Simulation summary

1. Ru7Rh2Ni (P3m1), -1.5% biaxial strain in the (0001) plane: DFT (r2SCAN) strain normal to the (0001) plane 0.931 %
2. Zr4TiC2Se (P-6m2): DFT (r2SCAN) bulk modulus 135 GPa
3. C5H5FBrN (P21/m): PET-OMat-S+D3(BJ) (machine-learned potential) volume 12.5 Å³ per atom
4. LuVPO (Pmma), +1% (100) biaxial strain: MACE-MPA-0+D3(BJ) (machine-learned potential) energy relative to the unstrained cell 2.768 meV/atom, mean in-plane stress, positive in tension 2.615 GPa
5. In2AlN2As (P3m1): DFT (PBEsol) density of states within about 0.4 eV of the Fermi level 0.272 states/eV per atom
6. Mn3Sb (Cmcm): DFT (r2SCAN) net magnetic moment 2.94 μB per atom
7. VW3Se6Te2 (P-6m2): r2SCAN+D3(BJ) (remark: doubtful: the average over energy may be far from the value at the Fermi level itself, and can even change the other way) density of states within about 0.4 eV of the Fermi level 0.124 states/eV per atom
8. C18H8N4O2 (C2/m), at p = 2 GPa: HSE06+D3 calculated smallest direct gap 2.699 eV